Simulation summary

Within PBEsol, TiCrN2 [P-6] is found to have a formation energy of -1.01 eV/atom.